According to r²SCAN, Sr3LaNi4H12 [Im-3m, cubic] has a contrast of the reflectance between polarisations at 555 nm of 0 points. According to r²SCAN, Mg4ScO5 [R-3m, rhombohedral] has a contrast of the reflectance between polarisations at 555 nm of 23 points. According to r²SCAN, AgPd2Al5O8(OH)2 [P2/m, monoclinic] has a contrast of the reflectance between polarisations at 555 nm of 9 points. At the r²SCAN level, Zr3TiN4 [R-3m] shows a contrast of the reflectance between polarisations at 555 nm of 3 points. At the r²SCAN level, Mg14GeO13 [R-3m, rhombohedral] shows a contrast of the reflectance between polarisations at 555 nm of 18 points.